DFT results

| Formula | Space group | Theory | Result |
|---|---|---|---|
| Sr₄Hg₃Ga | Pmm2, No. 25 | HSE06 | theoretical band gap 0.0 eV |
| YbPd₂Pt | P4/mmm, No. 123 | r2SCAN | density 14.74 g/cm³ |